First-principles data

According to r²SCAN+rVV10, the reaction SiH2(g) → SiH2* (addition to dangling bonds; the Si atom bridges the two sites) at two neighbouring atoms of a step's edge (bare Si and bare Si) on stepped Si(001)-(2×1) with nonrebonded SB steps, H-terminated except at the reaction site (lateral cell area of 4.73 nm²) (remark: not checked against measurements; a structure isn't fully relaxed) has a reaction energy from separated reactants to product of -3.97 eV.